DFT-PBEsol run on Al7Ni5Rh2 (space group P2/m, no. 10), neutral Rh on the Al site (Rh_Al) (site 4 of 4), 28-atom cell, chemical potentials of the pure elements finished: ΔE_f = 2.10 eV
DFT-PBEsol run on InCoIrSc (space group F-43m, no. 216), neutral Sc on the In site (Sc_In), 32-atom cell, chemical potentials of the pure elements finished: ΔE_f = -0.97 eV
vdW-DF-C09 run on PtZrS3Te (space group P3m1, no. 156), neutral S on the Te site (S_Te), 24-atom cell, chemical potentials of the pure elements (remark: doubtful: it includes the strain energy of another functional's geometry) finished: ΔE_f = -0.87 eV
DFT-PBEsol run on SnGe3Si12 (space group Cm), neutral Si interstitial, 48-atom cell, from the pure elements finished: ΔE_f = 2.22 eV
SG4 run on Ir9RuNb2 (space group P4/mmm, no. 123), neutral Ru vacancy (V_Ru), 48-atom cell, chemical potentials of the pure elements (remark: doubtful: it includes the strain energy of another functional's geometry) finished: ΔE_f = 1.65 eV
DFT-r2SCAN run on AlGa7N5As3 (space group Cm, no. 8), neutral As vacancy (V_As) (site 3 of 3), 32-atom cell, chemical potentials of the pure elements (remark: doubtful) finished: ΔE_f = -0.13 eV
DFT (LDA) run on TaHf3C2N2 (space group Cmmm, no. 65), neutral Ta vacancy (V_Ta), 32-atom cell, chemical potentials of the pure elements (remark: doubtful: it includes the strain energy of another functional's geometry) finished: ΔE_f = 3.32 eV
DFT-HSE06 run on RhNb7 (space group R-3m, no. 166), neutral Nb vacancy (V_Nb) (site 1 of 3), 32-atom supercell, Rh-rich conditions (remark: doubtful: it includes the strain energy of another functional's geometry) finished: ΔE_f = 3.65 eV
DFT-HSE06 run on Ru4NbY3 (space group P4/mmm, no. 123), neutral Y vacancy (V_Y) (14-fold site), 32-atom cell, chemical potentials of the pure elements (remark: doubtful: it includes the strain energy of another functional's geometry) finished: ΔE_f = 5.01 eV
r2SCAN+SOC run on WHfSi (space group Pnma, no. 62), neutral Hf vacancy (V_Hf), 24-atom cell, chemical potentials of the pure elements (remark: doubtful: it includes the strain energy of another functional's geometry) finished: ΔE_f = 4.06 eV
DFT (LDA) run on Ni4Pt3Co2Fe3 (space group Pm, no. 6), neutral Ni vacancy (V_Ni) (next to 2 Co, 4 Fe and 6 Ni), 24-atom cell, chemical potentials of the pure elements (remark: doubtful: it includes the strain energy of another functional's geometry) finished: ΔE_f = 2.50 eV
DFT-r2SCAN run on cubic K3Bi (space group Fm-3m), neutral Bi vacancy, 32-atom cell, K-rich (remark: doubtful) finished: ΔE_f = 1.34 eV
DFT-r2SCAN run on PdRhY2 (space group P4/mmm, no. 123), neutral Y vacancy (V_Y), 32-atom cell, chemical potentials of the pure elements (remark: doubtful) finished: ΔE_f = 2.71 eV
rMS-RPBEl run on Mo3Ta5 (space group P4/mmm, no. 123), neutral Mo on the Ta site (Mo_Ta) (site 3 of 3), 32-atom supercell, Mo-rich conditions (remark: doubtful: it includes the strain energy of another functional's geometry) finished: ΔE_f = -0.30 eV
DFT-r2SCAN run on Fe2YLaCGe2 (space group Cm, no. 8), neutral H interstitial (H_i), 28-atom cell, chemical potentials of the pure elements finished: ΔE_f = -0.09 eV
DFT-HSE06 run on TaKO3 (space group C2/m, no. 12), neutral O vacancy (V_O) (site 2 of 3), 30-atom cell, chemical potentials of the pure elements finished: ΔE_f = 6.57 eV
DFT-HSE06 run on Cd3SnTe4 (space group I-42m), neutral Sn vacancy, 32-atom cell, from the pure elements (remark: doubtful: it includes the strain energy of another functional's geometry) finished: ΔE_f = 0.44 eV
DFT-PBEsol run on Al2Cu4HfSr (space group P-6m2, no. 187), neutral Sr interstitial (Sr_i), 32-atom cell, chemical potentials of the pure elements finished: ΔE_f = 2.06 eV
PET-OMat-S+D3(BJ) (machine-learned potential) run on ZnCd2MgO4 (space group P1, no. 1), neutral Zn vacancy (V_Zn), 32-atom cell, chemical potentials of the pure elements finished: ΔE_f = 6.03 eV
r2SCAN+D3(BJ)-ATM run on InLa3O3 (space group C2/m, no. 12), neutral La vacancy (V_La) (site 1 of 3), 28-atom cell, chemical potentials of the pure elements finished: ΔE_f = 3.31 eV
DFT-r2SCAN run on Al3Zn2NiY3 (space group P-62m, no. 189), neutral He interstitial (He_i), 27-atom cell, chemical potentials of the pure elements finished: ΔE_f = 2.14 eV
r2SCAN+rVV10 run on Ga7As2Sb5 (space group I-4m2), neutral Ga vacancy (site 3 of 4), 28-atom cell, from the pure elements finished: ΔE_f = 2.87 eV
DFT (LDA) run on GaNbZr (space group P4/nmm, no. 129), neutral Nb vacancy (V_Nb), 24-atom cell, chemical potentials of the pure elements (remark: doubtful: it includes the strain energy of another functional's geometry) finished: ΔE_f = 2.80 eV
DFT-HSE06 run on MnCrV4 (space group P4/mmm, no. 123), neutral Mn on the vanadium site (Mn_V) (next to 1 Cr, 4 Mn and 9 V), 24-atom cell, chemical potentials of the pure elements (remark: doubtful: it includes the strain energy of another functional's geometry) finished: ΔE_f = 2.18 eV